1. amorphous Si₃N₄ surface bearing 4.3 fluorine atoms and 4.3 NH groups per square nanometer, etch step (*N)2(*NH)SiF + HF(g) → (*N)(*NH)SiF2 + *NH (HF breaking the Si-N back bond (to *N)), at the Si that starts bonded to F at 1.59, N at 1.69, N at 1.80 and N at 1.84 Å, whose 1.80 Å bond breaks, 1.16 nm² cell: r²SCAN+rVV10 (remark: one patch of a glass that a learned potential made; one site of one small amorphous model; the surface is metastable, as it has a lower form) Si-F distance at the transition state (a bond that the reaction forms) 2.04 Å, N-H distance at the transition state (a bond that the reaction forms) 1.23 Å, F-H distance at the transition state (a bond that the reaction breaks) 1.21 Å, Si-N distance at the transition state (a bond that the reaction breaks) 2.00 Å, lower bound on the transition state's imaginary frequency 652 cm-1